Simulation summary

At the HSE level, Ga2In3Sb5 (P4/mmm) shows an electronic DOS in a window of about ±0.2 eV centered on the Fermi energy of 0.445 states/eV per atom.

According to LDA, ZrTi2Se5Te (P3m1) has an electronic DOS in a window of about ±0.2 eV centered on the Fermi energy of 0.278 states/eV per atom.